Calculated properties

[DFT-r2SCAN] HgZnTe2 [P3m1], +1.5% (11-20) biaxial strain: strain normal to the (11-20) plane = -1.262 %
[DFT-HSE06] wurtzite BP, +2.25% (11-20) biaxial strain: strain normal to the (11-20) plane = -0.384 %
[DFT-r2SCAN] PbSi2CGe2 [P3m1], +3% (11-20) biaxial strain: strain normal to the (11-20) plane = -1.159 %
[DFT-r2SCAN] SrCsCO3F [P-6m2], -0.75% (11-20) biaxial strain: strain normal to the (11-20) plane = 0.570 %